DFT results

According to WC, a neutral Hf-on-Al antisite in HfAuAl in F-43m (cell size N_atoms = 48) has a net μ_spin per cell of 1 Bohr magnetons and a highest spin magnetic moment among all atomic sites of 0.449 Bohr magnetons.
At the r2SCAN level, a Mo-on-W substitution in Ti3WAl2 in P4/mmm (substitution level 1/4) shows a substitution energy of -0.26 eV.
At the mBEEF level, α-tellurium(IV) oxide(100) surface in P41212 (t_film = 7.3 Å) shows an ionization potential (IP) of 6.26 eV.
At the HSE06+D3(BJ) level, a Cl-on-S substitution (site 6 of 7) in TiMo3S7Se in Pm (substitution level 1/28) (remark: doubtful: it includes the strain energy of another functional's geometry) shows a substitution energy of -0.81 eV.
According to r2SCAN, TiNbSi(10-10) surface in P-62m (t_film = 17.6 Å) has a specific surface energy of 2.56 J m⁻².
According to HSE06, layered lithium niobite has a calculated max. energy gap near EF of 2.421 eV and a calculated E_LUMO − E_HOMO of 2.421 eV.
According to r2SCAN, a F-on-O substitution (site 1 of 4) in potassium plumbite (K2PbO2) in P-1 (substitution level 1/16) has a substitution energy of -1.24 eV.
At the r2SCAN level, a Pt-on-Pd substitution (12-fold site) in Pd5AgSi in P4/mmm (substitution level 1/20) shows a substitution energy of 0.19 eV.
According to PBEsol+D3(BJ), the (11-20) surface of NaCd4P3 in R-3m (8.6 Å film) (remark: doubtful: it includes the strain energy of another functional's geometry) has a specific surface energy of 0.94 J m⁻².
According to r2SCAN, CaPdSnGe in Cmc21 has a formation energy from the elements of -0.64 eV atom⁻¹.
According to r2SCAN, InBNP(010) surface in Cm (t_film = 4.5 Å) has an ionization potential (IP) of 4.84 eV.
At the PBEsol level, a Hg-on-In substitution (site 2 of 2) in InGaSb2 in Pmn21 (substitution level 1/8) (remark: doubtful) shows a substitution energy of 0.54 eV.
According to HSE06, a neutral As-on-Al antisite (site 1 of 2) in Ga4Al2PAs5 in P1 (cell size N_atoms = 24) has a calculated max. energy gap near EF of 0.304 eV and a calculated E_LUMO − E_HOMO of 0.304 eV.
According to HSE12s, TaNb9(110) surface in P4/mmm (t_film = 9.2 Å) (remark: doubtful: it includes the strain energy of another functional's geometry) has a specific surface energy of 2.32 J m⁻².
According to PBEsol, SnGe2(110) surface in Imma (slab thickness 8.0 Å, H-passivated) has an ionization potential (IP) of 4.78 eV.
At the HSE06 level, the (11-20) surface of LaYNi4Sn2 in P-6m2 (4.3 Å film) shows an electronic density of states near the Fermi level (within about 0.2 eV) of 0.446 states/eV per atom.
At the PBEsol level, a Sn-on-As substitution (next to 4 In) in In6GaP4As3 in Cm (substitution level 1/9) shows a calculated E_LUMO − E_HOMO of 0.000 eV.
At the HSE06 level, the (110) surface of CoPtCu in P4mm (3.8 Å film) shows a calculated electronic band gap of 0.00 eV.
According to PBEsol, a C-on-B substitution in Sc2VIr5B2 in P4/mbm (substitution level 1/8) (remark: doubtful) has a substitution energy of 2.52 eV.
At the r2SCAN+D3(BJ) level, Mg2IrZn2(110) surface in C2/c (t_film = 8.5 Å) shows a specific surface energy of 1.39 J m⁻².
According to r2SCAN, a Ni-on-Ru substitution in tetragonal monostrontium ruthenate in I4/mcm (substitution level 1/8) has an electronic density of states near the Fermi level (within about 0.4 eV) of 0.221 states/eV per atom, a DOS spin polarization near EF of -80.31 %, a net μ_spin per cell of 18 Bohr magnetons and a highest spin magnetic moment among all atomic sites of 1.697 Bohr magnetons.
According to r2SCAN, TiPd4(110) surface in I4/m (t_film = 13.1 Å) has an electronic density of states near the Fermi level (within about 0.2 eV) of 0.856 states/eV per atom.
At the PBEsol level, Co2Ni in I41/amd shows a V/N of 10.4 A^3/atom.
According to LDA+U, a neutral O self-interstitial in VTiTaO6 in P42nm (cell size N_atoms = 36) has a net μ_spin per cell of 6 Bohr magnetons and a highest spin magnetic moment among all atomic sites of 1.458 Bohr magnetons.